[r2SCAN+rVV10] C8H15N5O8 (P-1, no. 2): N 2p electron count per atom (filled states) = 4.0, occupied N 2p band center relative to the valence band maximum = -5.69 eV
[r2SCAN meta-GGA] Mg2PtZn (Cmcm, no. 63): Pt 5d electron count per atom (filled states) = 9.4, occupied Pt 5d band center relative to the Fermi level = -3.50 eV, Zn 3d electron count per atom (filled states) = 10, occupied Zn 3d band center relative to the Fermi level = -7.65 eV
[r2SCAN meta-GGA] ordered V3Sn0.75Si0.25 (Pmmm, no. 47): Si 3p electron count per atom (filled states) = 3.2, occupied Si 3p band center relative to the Fermi level = -3.51 eV
[r2SCAN+U] RbMnHP3O10 (C2/c, no. 15): Rb 4p electron count per atom (filled states) = 6.0, occupied Rb 4p band center relative to the valence band maximum = -9.07 eV, Mn 3d electron count per atom (filled states) = 4.8, occupied Mn 3d band center relative to the valence band maximum = -3.71 eV, H 1s electron count per atom (filled states) = 0.4, occupied H 1s band center relative to the valence band maximum = -8.54 eV
[r2SCAN+rVV10] ordered RbI0.8Cl0.2 (Immm, no. 71): Rb 4p electron count per atom (filled states) = 6.0, occupied Rb 4p band center relative to the valence band maximum = -9.39 eV, I 5p electron count per atom (filled states) = 5.7, occupied I 5p band center relative to the valence band maximum = -0.49 eV, Cl 3p electron count per atom (filled states) = 5.8, occupied Cl 3p band center relative to the valence band maximum = -1.25 eV
[r2SCAN+rVV10] Sn5SbSe4 (I4/m, no. 87): Sn 5s electron count per atom (filled states) = 1.8, occupied Sn 5s band center relative to the Fermi level = -6.24 eV, Sn 5p electron count per atom (filled states) = 1.9, Sb 5s electron count per atom (filled states) = 1.6, occupied Sb 5s band center relative to the Fermi level = -9.39 eV, Sb 5p electron count per atom (filled states) = 3.5
[r2SCAN meta-GGA] Zn3BeO4 (Pmn21, no. 31): Zn 3d electron count per atom (filled states) = 9.9, occupied Zn 3d band center relative to the valence band maximum = -4.51 eV, O 2p electron count per atom (filled states) = 5.3, occupied O 2p band center relative to the valence band maximum = -2.98 eV
[r2SCAN meta-GGA] Cu3MnGa2Se6 (Fdd2, no. 43): Cu 3d electron count per atom (filled states) = 9.7, occupied Cu 3d band center relative to the Fermi level = -1.93 eV, Mn 3d electron count per atom (filled states) = 5.3, occupied Mn 3d band center relative to the Fermi level = -3.09 eV, Ga 4s electron count per atom (filled states) = 1.1, occupied Ga 4s band center relative to the Fermi level = -7.66 eV
[r2SCAN meta-GGA] La4Ga2O9 cuspidine: La 5d electron count per atom (filled states) = 1.1, occupied La 5d band center relative to the valence band maximum = -1.70 eV, La 4f electron count per atom (filled states) = 0.2, occupied La 4f band center relative to the valence band maximum = -0.78 eV, Ga 4s electron count per atom (filled states) = 0.5, occupied Ga 4s band center relative to the valence band maximum = -4.76 eV
[r2SCAN meta-GGA] MgIrPdGa (Pmmm): Ir 5d electron count per atom (filled states) = 8.3, occupied Ir 5d band center relative to the Fermi level = -2.97 eV, Pd 4d electron count per atom (filled states) = 9.5, occupied Pd 4d band center relative to the Fermi level = -3.77 eV, Ga 4s electron count per atom (filled states) = 1.1, occupied Ga 4s band center relative to the Fermi level = -7.89 eV
[r2SCAN+rVV10] C8H12O5 (P-1): C 2p electron count per atom (filled states) = 2.7, occupied C 2p band center relative to the valence band maximum = -4.69 eV, H 1s electron count per atom (filled states) = 0.7, occupied H 1s band center relative to the valence band maximum = -5.00 eV, O 2p electron count per atom (filled states) = 4.4, occupied O 2p band center relative to the valence band maximum = -3.89 eV
[r2SCAN meta-GGA] Ca2PtCu4Ge3 (P-4m2): Ge 4p electron count per atom (filled states) = 3.5, occupied Ge 4p band center relative to the Fermi level = -3.04 eV